Simulation summary

crystal & system & functional & remark & result \\
\hline
bare Ru(0001) slab & C atom (bonded to H, 2 C and Pt; one of 2 alike) of intact adsorbed Pt(MeCp)Me3, coverage 0.99 per nm² & RPBE ΔSCF on r²SCAN+rVV10 geometries & not checked against measurements; partly dissociated, with a bond stretched by over 18%; at best metastable, as a reacted form is lower & core-level C 1s binding-energy shift (relative to C bonded to H, 2 C and Pt in gaseous Pt(MeCp)Me3, 1.41, 1.43 and 2.33 Å from its heavy neighbours, after adding the adsorbate-free surface's work function) -1.03 eV \\
glassy InGaZnO₄ & O atom (bonded to 2 In, 1 Ga and 1 Zn; 2.54 Å from the defect) at an O vacancy (charge +2; the missing O was bonded to 2 In, 1 Ga and 1 Zn; nearest metals Ga at 2.2 Å, Zn at 2.4 Å, In at 2.4 Å, In at 3.0 Å and Zn at 3.4 Å) & LAK on r²SCAN geometries & such values missed their lab check; a learned potential made the glass & nuclear quadrupole coupling constant C_Q of ¹⁷O 1.41 MHz \\
a-SiO₂ (4.1 OH/nm²) & N atom (in C2H6NSi; bonded to 2 C and Si; accepting an H bond from O) of the adsorbed product of the step O-SiH(NMe2)2* → O-SiH(NMeCH2)* + HNMe2 (earlier: SiH(NMe2)3 binds at O-H and loses NMe2 as HNMe2), coverage 0.69 per nm² & HSE06 ΔSCF on r²SCAN+rVV10 geometries & not checked against measurements; one small patch, and a learned potential made the glass; the surface is metastable, as it has a lower form; the product may have lower forms & N 1s CLS (ref.: N bonded to 2 C and Si in SiH(NMe2)3 gas) 0.83 eV \\
Mo(110) slab with a p(2×1) array of O adatoms in threefold-coordinated hollows (½ monolayer) & surface Mo atom (bonded to O, H and 10 Mo; 1.2 Å below the adsorbate-free surface's top heavy atom) beside reacted Ta(NMe2)5 (split into C8H24N4Ta (on Mo and O) and C2H6N (on Mo)), coverage 0.89 per nm² & PBEsol ΔSCF on r²SCAN+rVV10 geometries & its lab check passed, but had no case like this; other products may be lower & Mo 3d5/2 core-level binding energy relative to EF (calibrated against one experimental peak) 227.87 eV; Mo 3d5/2 chemical shift referenced to the substrate's own Mo 3d5/2 line -0.02 eV \\
bare Pt(111) following chlorine adsorption, 1.2 × 10¹⁴ cm⁻² Cl added & reaction Cl(g) → Cl(surface), 0.80 nm² cell & RPBE//r²SCAN+rVV10 & r2SCAN+rVV10 missed its lab check; r2SCAN+rVV10's magnetism here may be an artefact & mean energy of reaction for building up this coverage from zero -2.18 eV \\
wurtzite gallium(III) nitride & As at the N position, charge +1, 1 unpaired electron, no free-carrier scattering, 1e20 defects/cm³, averaged over directions & PBEsol (partly with r²SCAN force constants) + T-matrix and Boltzmann transport & the same calculation in r2SCAN missed its lab check on dopants that give free carriers; the defect's scattering is probably a little low; leaves out scattering by the defect's spin or reorientation; rough, as its electronic state depends on the k-points; sensitive to a small gap between the defect's levels & phonon thermal conductivity kph at 300 K for a Casimir length of 20 nm 14.4 W/m·K; phonon thermal conductivity kph at 300 K for a Casimir length of 100 nm 28.9 W/m·K; phonon thermal conductivity kph at 300 K for a Casimir length of 1000 nm 50.6 W/m·K \\
polar dissociation of an isolated V(O)H₃ molecule by electron impact to isomerized VH₃⁺ and O⁻ & - & PBE0-D3(BJ)//ωB97X-D3(BJ) & not checked against measurements & 0 K thermochemical threshold energy 11.33 eV \\
amorphous indium gallium oxide with an atomic In:Ga ratio of 1:2 & H atom (neighbours Ga at 1.94 Å (which has 4 O), Ga at 2.15 Å (4 O); nearest O at 2.29 and 2.37 Å; H at 0.910 Å) at an O vacancy holding two H (charge +1; as H2; the missing O was bonded to 4 Ga; nearest metals Ga at 1.9 Å, Ga at 2.2 Å, Ga at 2.3 Å, Ga at 2.3 Å and Ga at 3.3 Å) & HSE06 on r²SCAN geometries & a learned potential made the glass; this form is never the stable one in HSE06 & l = 0 component of the spin population in the atom's PAW augmentation sphere 0.079 electrons \\